{"formula": "Mg3Cr2O8", "sg": "C2221", "xc": "r²SCAN+U", "net magnetic moment μ [μB/atom]": 0.2}